Computed values

1. low-cristobalite SiO2(101) carrying 4.9 single silanol (≡Si–OH) sites per nm², etch step (*O)3SiF + H2O(g) → (*O)2SiF(OH) + *OH (H2O breaking the Si-O back bond; biaxially strained by -2%), simulation box with 1.57 nm² in-plane area: HSE06-D3(BJ)//r²SCAN+rVV10 with a CCSD(T) cluster correction (remark: not checked against measurements) adsorption energy E_ads before reaction (negative = exothermic) -0.65 eV, ΔE_rxn from isolated reactants to product 0.10 eV